First-principles data

formula  symmetry  system  method  remark  result
C2HfSi  P3m1, no. 156  Sb(Si) center (site 2 of 2), 1 of 8 replaced  GGA-PBE  -  total spin magnetic moment of the cell 1.007 μ_B; largest atomic spin magnetic moment 0.081 μ_B
Cs2Mg2Br3I3  Pm  Te substituting for I (site 1 of 3), 11.1% Te  HSE06  doubtful  total spin magnetic moment of the cell 1 μ_B
Al2In4P3Sb3  P3m1, no. 156  V(Sb) (q = 0) center (next to 3 Al and 1 In), supercell of 36 atoms  LAK  doubtful: the moment doesn't fit the electron count, so bands are partly filled on this k-mesh  total spin magnetic moment of the cell 0.802 μ_B; largest atomic spin magnetic moment 0.082 μ_B
Ca4GeSi  P4/mmm, no. 123  As(Ge) center, 1 of 4 replaced  GGA-PBE  doubtful  total spin magnetic moment of the cell 0.004 μ_B; largest atomic spin magnetic moment 0.000 μ_B
Cd3SSeTe  P3m1, no. 156  Bi(Te) center, -1.5% biaxial strain in the (0001) plane (indexed on the ordered cell), 1 in 4  LDA  doubtful: the moment doesn't fit the electron count, so bands are partly filled on this k-mesh  total spin magnetic moment of the cell 0.667 μ_B; largest atomic spin magnetic moment 0.128 μ_B
α-tungsten trioxide  P4/nmm, no. 129  W(i) (q = 0) center, supercell of 32 atoms  GGA-PBEsol  doubtful: the moment doesn't fit the electron count, so bands are partly filled on this k-mesh  total spin magnetic moment of the cell 2.816 μ_B; largest atomic spin magnetic moment 1.902 μ_B
Al4AsP3  P-43m, no. 215  V(Al) (q = 0) center, supercell of 32 atoms  SCAN  -  total spin magnetic moment of the cell 3 μ_B; largest atomic spin magnetic moment 0.244 μ_B
S7SeSn4  P3m1, no. 156  As(S) center (site 3 of 7), 1 of 21 replaced  rev-vdW-DF2  -  total spin magnetic moment of the cell 1 μ_B; largest atomic spin magnetic moment 0.209 μ_B
Bi2BrLaO4  P4/mmm, no. 123  Sn(Bi) center, doped with 25% tin  GGA-PBE  doubtful  total spin magnetic moment of the cell 0.367 μ_B; largest atomic spin magnetic moment 0.120 μ_B
MgO2Zn  P3m1, no. 156  La(Mg) center (site 2 of 2), doped with 25% lanthanum  GGA-PBE  doubtful  total spin magnetic moment of the cell 0.094 μ_B; largest atomic spin magnetic moment 0.023 μ_B
zinc-blende HfC  F-43m  neutral Hf vacancy, 32-atom cell  GGA-PBEsol  doubtful: the moment doesn't fit the electron count, so bands are partly filled on this k-mesh  total spin magnetic moment of the cell 2.175 μ_B; largest atomic spin magnetic moment 0.153 μ_B
InF3  R-3c  Sn substituting for In, 1 in 8  PBE+D3(BJ)  doubtful  total spin magnetic moment of the cell 0.407 μ_B; largest atomic spin magnetic moment 0.108 μ_B
MoSe3TeW  P3m1, no. 156  In(W) center, 1 of 4 replaced  LDA  doubtful  total spin magnetic moment of the cell 0.001 μ_B; largest atomic spin magnetic moment 0.000 μ_B
TiSiO4  Cmmm  neutral Ti vacancy, 24-atom cell  HSE03  doubtful  total spin magnetic moment of the cell 3.996 μ_B
Al6As5Sb  P3m1  Ge substituting for As (site 2 of 5), 1 in 20  PBE+D3(BJ)  doubtful  total spin magnetic moment of the cell 0.407 μ_B; largest atomic spin magnetic moment 0.055 μ_B
WMoS2Se2  P-3m1  Fe substituting for W, 1 in 6  r2SCAN+D3(BJ)  doubtful: the moment doesn't fit the electron count, so bands are partly filled on this k-mesh  total spin magnetic moment of the cell 2.125 μ_B; largest atomic spin magnetic moment 2.862 μ_B